Calculated properties

## GB diffusion of Ti in the Σ5 (310)[001] symmetric tilt GB of fcc Al
PBEsol results
remark: the same calculation in r2SCAN missed its lab check
Em(Ti_Al–V_Al) along [001]: 1.07 eV
activation energy for migration of the Ti interstitial or interstitialcy along [001]: 1.02 eV
activation energy for migration of the Ti interstitial or interstitialcy along [1-30]: 1.45 eV